With rev-vdW-DF2//r2SCAN+rVV10, we obtain for the reaction [C5HF6O2]* + MoCl5 → Cl* + [C5HF6O2]MoCl4 at a full inhibitor layer of hexafluoroacetylacetone (enol) (bound by Hhfac + NH2* → C5HO2F6* + NH3; 1.7 per nm²) on amorphous Si3N4 with 4.3 NH2 and 4.3 NH per nm² (1.16 nm² cell) (remark: not checked against measurements; a higher saddle may lie on the way; its edge-sharing tetrahedra may be unusually reactive; one patch of a glass that a learned potential made; the slab has a lower form) a ΔETS (vs. separated reactants) of 1.81 eV and an energy barrier with respect to the adsorbed state of 2.30 eV.
Calculations on the reaction [C4H10O3P]H* + HfCp(NMe2)3 → [C4H10O3P]Hf(C5H5)(NMe2)2* + HNMe2 (HfCp(NMe2)3 = (cyclopentadienyl)tris(dimethylamido)hafnium) at a full inhibitor layer of butylphosphonic acid (bound by BuPO3H2 → PC4H10O3* + ½ H2; 5.4 per nm²), less one molecule per cell, on bare W(110) (1.48 nm² cell) with optB88-vdW//r2SCAN+rVV10 (remark: not checked against measurements; a higher saddle may lie on the way; an unconfirmed saddle; the reference layer relaxed to a lower form) yield a ΔETS (vs. separated reactants) of 0.62 eV and an energy barrier with respect to the adsorbed state of 1.42 eV.
With ωB97M-V//r2SCAN+rVV10, we obtain for the reaction O-H* + Ta(NMe2)5 → O-Ta(NMe2)4* + HNMe2 (Ta(NMe2)5 = pentakis(dimethylamido)tantalum) at a full inhibitor layer of bis(dimethylamino)dimethylsilane (bound by SiMe2(NMe2)2 + H* → SiC4H12N* + C2H7N; 2.1 per nm²), less one molecule per cell, on amorphous SiO2 with 4.1 OH per nm² (1.45 nm² cell) (remark: not checked against measurements; one patch of a glass that a learned potential made; the reference layer relaxed to a lower form; the slab has a lower form) a ΔETS (vs. separated reactants) of -0.51 eV, an energy barrier with respect to the adsorbed state of 0.46 eV, a ΔE‡ shift of the TS level by the inhibitor (inhibited − uninhibited, best site on each) of 0.65 eV, a reaction energy with the products still adsorbed, referenced to the separated reactants of -1.43 eV and a reaction energy from the separated reactants to the separated products of -0.75 eV.
With optB88-vdW//r2SCAN+rVV10, we obtain for the reaction MoF6 → MoF5* + F* (with one of the surface's O pulled off it and onto the Mo in the product's settled form) on amorphous HfO2 with 6.7×10¹⁴ OH/cm² (supercell area of 1.19 nm²) (remark: r2SCAN+rVV10 missed its lab check on barriers; a higher saddle may lie on the way; one patch of a glass that a learned potential made; other bonds change too) a ΔETS (vs. separated reactants) of -1.76 eV.
With r2SCAN+rVV10, we obtain for the reaction Hf(OtBu)4 → C16H35HfO4* + H* (by C-H scission; Hf(OtBu)4 = tetrakis(tert-butoxo)hafnium) at a full inhibitor layer of (dimethylamino)trimethylsilane (bound by SiMe3(NMe2) → SiC5H14N* + ½ H2; 1.9 per nm²), less one molecule per cell, on clean Ru(0001) surface (supercell area of 1.57 nm²) (remark: not checked against measurements; an unconfirmed saddle; the inhibitors move aside, over an unknown barrier) a ΔETS (vs. separated reactants) of -0.62 eV, an energy barrier with respect to the adsorbed state of 0.62 eV and a ΔE‡ shift of the TS level by the inhibitor (inhibited − uninhibited, best site on each) of 1.70 eV.
With optB88-vdW//r2SCAN+rVV10, we obtain for the reaction [C5H7O2]* + MoOCl4 → Cl* + [C5H7O2]MoOCl3* at a full inhibitor layer of acetylacetone (enol) (bound by Hacac + OH* → C5H7O2* + H2O; 3.6 per nm²) on amorphous Al2O3 with 7.2×10¹⁴ OH/cm² (supercell area of 1.11 nm²) (remark: not checked against measurements; a higher saddle may lie on the way; an unconfirmed saddle; one patch of a glass that a learned potential made; the slab has a lower form) a ΔETS (vs. separated reactants) of 2.10 eV.
Calculations on the reaction [C4H9O3P]H* + Ru(EtCp)2 → [C4H9O3P]Ru(EtCp)* + EtCpH (Ru(EtCp)2 = bis(ethylcyclopentadienyl)ruthenium) at a full inhibitor layer of butylphosphonic acid (bound by BuPO3H2 → PC4H10O3* + ½ H2; 5.6 per nm²) on clean (100) surface of TiN (supercell area of 1.78 nm²) with optB88-vdW//r2SCAN+rVV10 (remark: not checked against measurements; from a constrained structure, not a true saddle) yield a ΔETS (vs. separated reactants) of 8.80 eV.